PET-OMAD-S (machine-learned potential) predicts that InAl$_{2}$N$_{3}$ [#156] has an elastic constant C44 of 69.16 GPa, a Poisson's ratio (Hill average) of 0.290, a Vickers hardness (empirical estimate) of 12.54 GPa, a longitudinal speed of sound in a polycrystal of 7.620 km/s, a transverse speed of sound in a polycrystal of 4.147 km/s and an elastic Debye temperature of 600.2 K.